Calculated properties

| formula | space group | system | method | remark | result |
|---|---|---|---|---|---|
| baddeleyite-type HfO2 | - | Ru in an interstitial position (Ru_i), μ_tot(q = 0) = 0 μB, μ_tot(q = -1) = 1 μB, q = -1 in a metastable atomic configuration | HSE06 | one charge is never the lowest (negative U); the host also self-traps holes; such energies were too low in their lab check | vertical optical emission energy, defect to valence band, charge -1 before capture 4.87 eV |
| diamond cubic Si | - | substitutional Be (BeSi), spin-polarized, total moment 0 μB at charge state 0 and 1 μB at charge state -1 | DD-r²SCAN | the spin is unsure; depends on the cell's size; such values missed their lab check | vertical optical emission energy, conduction band to defect, charge 0 before capture 1.01 eV; vertical photoionisation energy for electron release from charge state -1 1.04 eV; vertical optical emission energy, defect to valence band, charge -1 before capture 0.10 eV; E_abs for hole photoemission to the valence band from q = 0 (vertical) 0.13 eV |
| 4H-SiC | - | Si-site vacancy adjacent to a Si-site vacancy (VSi–VSi), both defects at cubic (k) sites of the Si sublattice, net magnetic moment 2 μB when the charge is 0 and 3 μB when it is -1 | r2SCAN | the same atoms are lower as another defect; the spin is unsure; may be a broken-symmetry spin state; such energies were too low in their lab check | vertical optical emission energy, conduction band to defect, charge 0 before capture 1.01 eV; vertical photoionisation energy for electron release from charge state -1 1.65 eV; vertical optical emission energy, defect to valence band, charge -1 before capture 0.95 eV; E_abs for hole photoemission to the valence band from q = 0 (vertical) 1.60 eV |
| beta-Si3N4 | P63/m | Zn on Si's site, net spin 2 μB at charge 0 and 1 μB at charge -1 | HISS | such values missed their lab check | vertical optical emission energy, conduction band to defect, charge 0 before capture 4.58 eV; vertical photoionisation energy for electron release from charge state -1 6.34 eV; vertical optical emission energy, defect to valence band, charge -1 before capture 0.29 eV; E_abs for hole photoemission to the valence band from q = 0 (vertical) 2.04 eV |